Simulation summary

DFT-r2SCAN predicts that Co2Ca2Ge2C (space group No. 12) has a Co-site bond distance averaged over the first neighbor shell of 1.732 Å.